DFT results

Crystal & Space group & System & Method & Remark & ΔHf [eV atom⁻¹] \\
\hline
monoclinic HfTaS2Se2 & Cm & nanosheet, 1 monolayer & PET-MAD-S 1.6 (machine-learned potential) & doubtful: it includes the strain energy of another functional's geometry & -1.3 \\